Calculated properties

1. MnFePtNi (space group No. 99): PET-OMat-S (machine-learned potential) isotropic shear modulus μ (Hill approximation) 75.00 GPa, polycrystalline Young's modulus (Hill) 197.2 GPa, elastic constant C$_{11}$ 285.5 GPa, elastic constant C$_{12}$ 93.59 GPa, elastic constant C$_{13}$ 148.7 GPa, elastic constant C$_{33}$ 246.2 GPa
2. LaScAl$_{2}$O$_{6}$ (space group No. 121): HSE06 hybrid DFT computed bandgap energy 4.70 eV
3. Re3SnS6Se2 (space group Pm): PBE+D3(BJ) ρ$_{calc}$ 7.439 g cm⁻³, mean distance to the closest neighbouring atom 2.425 angstrom, unit-cell edge length a 6.087 angstrom, lattice constant b 3.180 angstrom, c-axis lattice parameter 11.85 angstrom, cell angle beta (conventional cell) 90.76 °
4. CsSnI$_{2}$Br (space group No. 74), Imma ordered phase: DFT (PBEsol) bulk modulus 19 GPa